* bixbyite indium(III) oxide (Ia-3, No. 206), Cd_In center, charge +1, spin 1, on the In site with 6 O at a mean 2.19 Å, about C2 symmetry, nucleus: In with 6 O at 2.12 to 2.29 Å, 2.29 Å from the atom with the most spin, mean of 2 alike: HSE06 (remark: a lower, rearranged state exists) indium-115 quadrupole coupling constant eQV_zz/h 198 MHz, η_EFG 0.49, local spin population from Voronoi analysis -0.006 electrons, s-orbital spin population in the atom's PAW sphere -0.003 electrons, atomic p spin population ρ_p (PAW sphere) -0.004 electrons, d-projected spin magnetization within the atom's PAW sphere -0.001 electrons